Simulation summary

1. Hf28N29 (R-3m): r2SCAN+rVV10 enthalpy of formation -2.0 eV atom⁻¹
2. NbO5As (P4/n): hybrid DFT (HSE06) enthalpy of formation -2.0 eV atom⁻¹
3. W3SeS5 (Cc): r2SCAN+rVV10 enthalpy of formation -0.9 eV atom⁻¹
4. Ga16Ir15 (Fm-3m): DFT (r2SCAN) enthalpy of formation -0.4 eV atom⁻¹